Simulation summary

When an O atom (bonded to 3 In; to 4 In without the defect; 3.11 Å from the defect) at interstitial H (charge +1; as a hydroxyl; nearest metals In at 2.7 Å, In at 2.7 Å, In at 2.9 Å, Zn at 3.1 Å and In at 3.1 Å) in amorphous In-Ga-Zn-O (In:Ga:Zn = 10:1:1) is calculated with r2SCAN (remark: not checked against measurements; a learned potential made the glass; without the cell's charged background, about 0.2 eV higher per unit of positive charge; with the core hole its sign may differ), the initial-state O 1s binding energy relative to the average for oxygen in the defect-free film is -0.15 eV and the initial-state O 1s core-level binding energy shift relative to the same atom in the defect-free structure is -0.22 eV.
When an ordered monolayer of the phosphonic acid C11H26NO3P (R-PO(OH)2 → RPO3H* + ½ H2, R = 11-aminoundecyl) on Ag(111) (clean surface) (coverage 4.63 molecules nm⁻², 1 per surface cell) is calculated with optB88-vdW on rev-vdW-DF2 geometries (remark: this kind of calculation missed its lab check; such changes were mostly too negative; noisy by about 0.05 eV), the work function change upon coating is -1.64 eV.
We ran r²SCAN+rVV10 on the band of the W-F stretch of F bonded to Ru and W (mixed with the skeletal bend at W bonded to five F and three Ru; the lower in wavenumber of 2 such; one mode per cell) at the reacting site before the step WF5* → WF4* + F* (earlier: WF6 dissociates at its bond to F) on bare (0001)-oriented Ru (1.0 nm² per periodic cell) (remark: not checked against measurements) and found that its per-cell infrared absorption intensity for light polarized normal to the surface is 0.1 km/mol.
When a defect pair of a hydrogen interstitial and a boron-on-silicon substitution in β-SiC (3C structure, 0 charge state, C3v site symmetry) is calculated with RPBE at r²SCAN's lattice, the H–C bond length at the defect is 1.094 Å and the B–H bond length at the defect is 1.548 Å.
We ran binary-encounter-Bethe (BEB) theory on G0W0 levels//ωB97X-D3(BJ) on gaseous BiMe (name: methylbismuth) (remark: not checked against measurements) and found that its electron-impact ionization rate constant (Maxwellian EEDF, T_e = 2 eV) is 9.3e-16 m³/s, its electron-impact ionization rate constant (Maxwellian EEDF, T_e = 3 eV) is 5e-15 m³/s, its electron-impact ionization rate constant (Maxwellian EEDF, T_e = 5 eV) is 2.3e-14 m³/s and its electron-impact ionization rate constant (Maxwellian EEDF, T_e = 10 eV) is 8.6e-14 m³/s.
When a surface Zr atom (bonded to 6 O, and to O of the adsorbate; 1.3 Å below the adsorbate-free surface's top heavy atom) beside intact adsorbed H2O on hydroxylated monoclinic ZrO2(-111), with 4.5 bridging OH per nm² (coverage 0.75 per nm²) is calculated with HSE06 ΔSCF on r²SCAN+rVV10 geometries (remark: its lab check passed, but had no case like this; its calibration, in a metal, may not carry over; a bond of the surface opens; less sure for a transition metal in a compound), the Zr 3d5/2 BE (vs. E_vac of the adsorbate-free surface, one-point calibration to experiment) is 186.48 eV.
When an O atom (bonded to 1 H at 0.97 Å and 2 In at 2.15 to 2.22 Å; bonded to the added H; 6.9 Å into the amorphous InGaZnO4 from the interface) at W on Ga's site with added H (charge +4; 6.7 Å into the amorphous InGaZnO4 from the interface) in a stack of a-Al2O3-coated a-InGaZnO4 is calculated with PBEsol ΔSCF on HSE06 geometries (remark: atoms' shifts narrowly missed their lab check; one small model of the interface; includes a wider rearrangement of the stack), the O 1s binding energy shift relative to the average inside the defect-free amorphous InGaZnO4 is 1.83 eV, the initial-state contribution to the O 1s core-level shift relative to the mean line position inside defect-free amorphous InGaZnO4 is 1.15 eV and the final-state contribution to the O 1s core-level shift relative to the mean line inside defect-free amorphous InGaZnO4 is 0.68 eV.
When the reaction Ti(HN(CH3)2)(N(CH3)2)Cp(NH)* → Ti(N(CH3)2)Cp(NH)* + HN(CH3)2* on N/Ti-terminated TiN(100) is calculated with RPBE//rev-vdW-DF2 (remark: the top lies below the separated reactants or products), the activation energy from the adsorbed reactant is -0.23 eV.